First-principles data

Within r²SCAN, Hf replacing Nb (HfNb) in delta′-NbN in P63/mmc (1 out of 18) is found to have a density of states N(E) averaged over approximately EF ± 0.4 eV of 0.229 states/eV per atom. a (100)-oriented Y4Ru3Ni surface in I4/mmm (7.1 Å thick film) was studied in HSE (remark: doubtful: it includes the strain energy of another functional's geometry), where its surface energy σ equals 1.69 J/m^2.